First-principles data

With r2SCAN ΔSCF on r2SCAN+rVV10 geometries, we obtain for a surface Ru atom (bonded to 6 Al and 4 Ru, and to 2 C of the adsorbate; 0.2 Å above the adsorbate-free surface's top heavy atom; one of 2 alike) beside intact adsorbed pyridine on bare RuAl(110) (coverage 1.00 per nm²) (remark: its lab check passed, but had no case like this; its calibration, in a metal, may not carry over) a Ru 3d5/2 binding energy (referenced to the Fermi level, calibrated to one measured line) of 278.93 eV.